DFT results

## interstitial hydrogen in low-density amorphous InGaZnO4 (4.75 g/cm³), q = -1, H–In = 1.72 Å, nearest O at 2.78 Å from H
DFT (r2SCAN) results
remark: a learned potential made the glass; this method's wavenumbers just missed their lab check
maximum harmonic vibrational wavenumber of H: 1806 cm-1
Bader net charge on hydrogen: -0.33 e